We ran r2SCAN on substitutional P (Si site) at the (101) twin boundary of NiSi in the MnP structure (with 1.98 solute atoms per square nanometre) (remark: a lower structure may exist) and found that its smallest distance between an phosphorus atom and any nickel atom is 2.18 Å, its smallest distance between an phosphorus atom and any silicon atom is 2.66 Å, its Bader charge of the P solute is -0.36 e and its grain boundary expansion relative to the clean boundary, measured along the boundary normal is -0.01 Å.